Simulation summary

ωB97M-V//r2SCAN+rVV10 gives the reaction O-H* + Sn(OMe)4 → O-Sn(OMe)3* + MeOH (first ligand exchange) on hydroxylated rutile SnO2(110) (4.7 terminal OH nm⁻², 4.7 bridging OH nm⁻²) (in-plane supercell area 1.29 nm²) (remark: not checked against measurements; sensitive to the slab's thickness) an energy of reaction from isolated reactants to isolated products, at the best site identified of -1.20 eV.

r²SCAN predicts that Pt migration by the interstitial mechanism in wurtzite BeO (P63mc) (path: the lowest for long-range travel within one plane, charge 0) (remark: not checked against measurements) has an activation barrier for hopping of 1.16 eV.

rev-vdW-DF2 predicts that the band of the Si-O stretch of OH bonded to Hf and Si (one mode per cell) at the reacting site after the step O-H* + HfCl4 → O-HfCl3* + HCl on alpha-quartz SiO2(0001) carrying 9.7 geminal silanols per square nanometre (1.4 nm² per periodic cell) (remark: not checked against measurements; the product may have lower forms; less sure, as it couples to atoms that were held) has an out-of-plane IR intensity per cell of 40 km/mol.

r2SCAN+rVV10 predicts that polar orthorhombic (Pca21) ZrO2 with Be on 3.12% of the cation sites and compensating vacancies on 1.56% of the O sites ((001) film at -2% biaxial strain, one quasi-random Zr31BeO63 cell, uniform polarization reversal with oxygen crossing the cation planes, through Pbcm) (remark: this method missed its lab check; real films switch at far lower fields) has a theoretical intrinsic coercivity from the steepest slope of the polarization-reversal path, forward of 20.4 MV/cm and an intrinsic switching field from the maximum slope of the energy path, backward of 14.8 MV/cm.

r2SCAN+rVV10 gives rock salt AlN with Ca on 16.7% of the cation sites and Sn on 16.7% of the cation sites (stress-free, one quasi-random Al32Ca8Sn8N48 cell) an average effective coordination number of N of 5.0 and a mean bond length around N of 2.089 Å.

r2SCAN+rVV10//rev-vdW-DF2 predicts that the reaction Al(C2H5)I2* → AlI2* + C2H5* on Al/Cu-terminated θ-CuAl2(101) (remark: this method puts whole depositions too far uphill) has a surface reaction energy ΔE, each adsorbate in its own cell of 0.27 eV.

rev-vdW-DF2 gives the band of the W-Cl stretch of Cl bonded to Ru and W (mixed with the Ru-Cl stretch of Cl bonded to Ru and W; one mode per cell) at the reacting site after the step WCl5 → WCl4* + Cl* on bare Ru(0001) (1.0 nm² cell) (remark: other bonds also changed, which the equation doesn't show; the product may have lower forms) a bond length averaged over the stretching bonds of 2.376 Å.

PBE0-D3(BJ)/SMD//B3LYP-D4 gives the aqueous cleavage of the Si-H bond of Si(CH3)3-H (a cluster model of hydrogen-rich SiC or SiCO) by HF (1 M etchant, +3 explicit H2O, direct reaction, no adduct formed) (remark: this method missed its lab check) a ΔG of the reactant complex vs. separated reactants (25 °C) of 24.0 kJ mol⁻¹, a Gibbs energy of the activated complex minus that of the isolated reactants at 25 °C (Si–F formation and Si–H rupture with 4-fold hydrogen transfer) of 128.3 kJ mol⁻¹ and a G_rel of the product complex (25 °C, reference: infinitely separated reactants) of -64.5 kJ mol⁻¹.

RPBE ΔSCF on r2SCAN+rVV10 geometries predicts that a C atom (bonded to 3 H and C; one of 4 alike) of intact adsorbed Hf(NEtMe)4 on adsorbate-free Al (111) facet (adsorbed at an areal density of 0.69/nm²) (remark: not checked against measurements; the hole is probably overscreened in this small cell; a charge-transfer final state, so the main line may lie higher) has a core-level C 1s binding-energy shift (relative to C bonded to 3 H and C in gaseous Hf(NEtMe)4, after adding the adsorbate-free surface's work function) of -0.50 eV.

r²SCAN gives an Os substitutional (Os_Cu) in Cu (Fm-3m, #225) (remark: not checked against measurements) a dissolution energy of Os, referenced to bulk Os of 1.55 eV.

r2SCAN+rVV10 gives the band of the symmetric Rh-C stretch of C bonded to O and three Rh (mixed with the motion of the slab's own bonds; one mode per cell) at the reacting site after the step Ni(CO)4 → Ni(CO)3* + CO* on bare (111)-oriented Rh (1.0 nm² per periodic cell) (remark: not checked against measurements; the product may have lower forms) an out-of-plane IR intensity per cell of 0.0 km/mol.

r²SCAN predicts that an O vacancy–N complex near the amorphous Al2O3/bixbyite In2O3(001) interface (distance from interface 1 into the amorphous Al2O3: 1.2 Å) (remark: one site in one model; the passivant doesn't stay bonded at the defect; includes a wider rearrangement of the stack; the same calculation in HSE06 missed its lab check) has a (+5/+4) charge-transition level measured from the valence-band top of bixbyite In2O3 of 0.44 eV.